Computed values

Mg3NF3 (space group Pm-3m) was studied in r2SCAN, where its ω_LO,max equals 706 cm-1. SrVTeO₆ (space group P-31c, no. 163) was studied in r2SCAN, where its rms atomic displacement of strontium per Cartesian direction at 298 K equals 0.093 angstrom, its rms atomic displacement of vanadium per Cartesian direction at 298 K equals 0.080 angstrom, its rms atomic displacement of tellurium per Cartesian direction at 298 K equals 0.074 angstrom and its rms atomic displacement of oxygen per Cartesian direction at 298 K equals 0.094 angstrom. Si₂BAs (space group I-42d, no. 122) was studied in r²SCAN with spin–orbit coupling (remark: The undoped crystal's own electrons and holes change the coefficient by 10 μV/K or more up to 10¹⁸ per cm³ at 300 K, up to 10¹⁹ at 600 K and up to 10²⁰ at 900 K, and the second set's often at heavier doping and lower temperature too. Those values hang on the gap, and on giving electrons and holes the same relaxation time. r2SCAN usually makes a gap too narrow. HSE06 gives these bands a gap of 0.58 eV), where its intrinsic conductivity normalised by the relaxation time τ at room temperature equals 0.023 ×10¹⁸ per Ω m s, its intrinsic conductivity normalised by the relaxation time τ at 600 K equals 0.71 ×10¹⁸ per Ω m s and its intrinsic conductivity normalised by the relaxation time τ at 900 K equals 2.9 ×10¹⁸ per Ω m s. Within r²SCAN+rVV10, BaSrMgAsP (space group Cmc21) is found to have a ΔE_f of -1.3 eV per atom. ZnNiCoF6 (space group P-31c) (at 300 K) was studied in r²SCAN+U, where its frequency at 50% cumulative lattice thermal conductivity equals 68 cm-1 and its frequency at 90% cumulative lattice thermal conductivity equals 189 cm-1. TiW₃ (space group Immm, no. 71) was studied in r2SCAN, where its rms atomic displacement of titanium per Cartesian direction at 0 K equals 0.038 angstrom and its rms atomic displacement of tungsten per Cartesian direction at 0 K equals 0.026 angstrom. Within r2SCAN, Li2O2 (space group Pnma) is found to have a Fröhlich polaron constant α of conduction electrons of 4.80, an electron polaron stabilization energy of 400 meV, a dimensionless Fröhlich hole–phonon coupling constant of 5.05, a polaron binding energy E_p (holes) of 410 meV and an average energy of the polar longitudinal-optic modes of 74 meV. NaCu₂NbS₄ (space group Ama2, no. 40) was studied in r2SCAN, where its ΔE_f equals -0.9 eV per atom. monoclinic Cu₂SiS₃ (space group Cc, no. 9) was studied in r2SCAN, where its ΔE_f equals -0.6 eV per atom. Within r2SCAN, BeZnSn₂As₄ (space group I-4, no. 82) (remark: signs depend on the cell's orientation) is found to have an electro-optic tensor element r63 of -1.69 pm/V, an electro-optic tensor element r41 of -1.54 pm/V, an electro-optic tensor element r51 of 0.62 pm/V and an electro-optic tensor element r13 of 0.48 pm/V. Within r2SCAN, tetragonal inverse spinel magnesium orthostannate (remark: without LO-TO splitting) is found to have a highest Γ-point phonon frequency of 668 cm-1. L10 iron palladium was studied in r2SCAN (remark: without LO-TO splitting), where its highest Γ-point phonon frequency equals 247 cm-1. Electrons in ZnAl10O16 (space group R3m) was studied in HSE06 with spin–orbit coupling, where its maximum PF/τ at room temperature equals 2.6 ×10¹⁰ W/(m K² s), its maximum PF/τ at 600 K equals 7.2 ×10¹⁰ W/(m K² s) and its maximum PF/τ at 900 K equals 13 ×10¹⁰ W/(m K² s). Within r2SCAN, GdOs2CP (space group Cmcm) is found to have an rms atomic displacement of gadolinium per Cartesian direction at 298 K of 0.066 angstrom, an rms atomic displacement of osmium per Cartesian direction at 298 K of 0.066 angstrom, an rms atomic displacement of carbon per Cartesian direction at 298 K of 0.071 angstrom and an rms atomic displacement of phosphorus per Cartesian direction at 298 K of 0.064 angstrom. Within HSE06 with spin–orbit coupling, conduction electrons in BaTa₂O₆ (barium metatantalate) (space group P-31m, no. 162) (remark: The electrons are so heavy that they may hop rather than move in bands, which the calculation assumes) is found to have a Seebeck coefficient at 600 K and a carrier concentration of 1e+18 cm⁻³ of -872 μV/K, a Seebeck coefficient at 600 K and a carrier concentration of 1e+19 cm⁻³ of -674 μV/K, a Seebeck coefficient at 600 K and a carrier concentration of 1e+20 cm⁻³ of -475 μV/K and a Seebeck coefficient at 600 K and a carrier concentration of 1e+21 cm⁻³ of -278 μV/K. Within r²SCAN with spin–orbit coupling, BeCdSn₂As₄ (space group I-4, no. 82) (remark: The undoped crystal's own electrons and holes change the coefficient by 10 μV/K or more up to 10¹⁸ per cm³ at 600 K and up to 10¹⁹ at 900 K, and the second set's often at heavier doping and lower temperature too. Those values, of which some even have their sign reversed, hang on the gap, and on giving electrons and holes the same relaxation time. r2SCAN usually makes a gap too narrow. HSE06 gives these bands a gap of 0.77 eV) is found to have an intrinsic conductivity normalised by the relaxation time τ at room temperature of 0.00021 ×10¹⁸ per Ω m s, an intrinsic conductivity normalised by the relaxation time τ at 600 K of 0.038 ×10¹⁸ per Ω m s and an intrinsic conductivity normalised by the relaxation time τ at 900 K of 0.31 ×10¹⁸ per Ω m s. Within r2SCAN, Al₄SnS₇ (space group Pmn2₁, no. 31) is found to have an rms atomic displacement of aluminum per Cartesian direction at 0 K of 0.053 angstrom, an rms atomic displacement of tin per Cartesian direction at 0 K of 0.048 angstrom and an rms atomic displacement of sulfur per Cartesian direction at 0 K of 0.056 angstrom. Ir2ZnB2 (space group I4/mmm) was studied in r2SCAN, where its a-axis resistivity at room temperature equals 7.3 uOhm cm and its ρ (I ∥ c) at room temperature equals 87 uOhm cm. Conduction electrons in ordered Mg₀.₂₅Hg₀.₂₅Cd₀.₅S (space group I-42m, no. 121) was studied in r²SCAN with spin–orbit coupling, where its Seebeck coefficient at room temperature and a carrier concentration of 1e+18 cm⁻³ equals -281 μV/K, its Seebeck coefficient at room temperature and a carrier concentration of 1e+19 cm⁻³ equals -112 μV/K and its Seebeck coefficient at room temperature and a carrier concentration of 1e+20 cm⁻³ equals -31 μV/K. Within r2SCAN, Ca2BN2F (space group Pnma) (at 300 K) is found to have a frequency at 50% cumulative lattice thermal conductivity of 84 cm-1 and a frequency at 90% cumulative lattice thermal conductivity of 197 cm-1. Within r2SCAN, CoCr₂Se₃S (space group Cm, no. 8) (600 K) is found to have a frequency at 50% cumulative lattice thermal conductivity of 59 cm-1 and a frequency at 90% cumulative lattice thermal conductivity of 130 cm-1. Within HSE06 with spin–orbit coupling, Ba₃Al₂P₄ (space group C2/c, no. 15) is found to have an intrinsic conductivity normalised by the relaxation time τ at 900 K of 0.00015 ×10¹⁸ per Ω m s. Ti₇TaC₈ (space group Fm-3m, no. 225) was studied in PBEsol with spin–orbit coupling, where its ω_p equals 4.3 eV, its Fermi-surface rms of the electron group velocity equals 0.61 ×10⁶ m/s, its spin-summed Fermi-level DOS equals 0.19 per eV per atom, its dimensionless electron–phonon coupling (EPC) strength λ equals 0.29, its transport e-ph coupling strength (λ_tr) equals 0.33 and its energy below which phonons contribute 50% of the transport coupling constant λ_tr equals 66 meV. Within r²SCAN+rVV10, CaBr₂·6H₂O (space group P321, no. 150) is found to have an avg. on-site spring constant k of Ca of 117 N/m, an avg. on-site spring constant k of O of 564 N/m, an avg. on-site spring constant k of H of 268 N/m and an avg. on-site spring constant k of Br of 43 N/m.